First-principles data

Calculations on Rh6 Sc1 Zr1 (space group P4/mmm) with DFT (r2SCAN) yield an energy of formation of -0.7 eV/atom.
Calculations on Au1 Ge3 Y3 (space group C2/m) with DFT (r2SCAN) yield an energy of formation of -0.9 eV/atom.
With r2SCAN+U, we obtain for Ca1 Mg6 O8 V1 (space group P4/mmm) an energy of formation of -2.9 eV/atom.
Calculations on Ce1 Cs3 F6 (space group Fm-3m) with r2SCAN+U yield an energy of formation of -3.5 eV/atom.